Calculated properties

Q: What does HISS give for the (010) surface of Cu2HgSiSSe3 (Cm) (8.0 Å film)?
A: The ionization potential is 6.69 eV.

Q: What does r2SCAN+rVV10 give for a (10-10)-oriented surface of Sn5NiY3 (P-62m) (6.6 Å slab)?
A: The mean density of states in a window of roughly ±0.2 eV centred on EF is 0.501 states/eV per atom.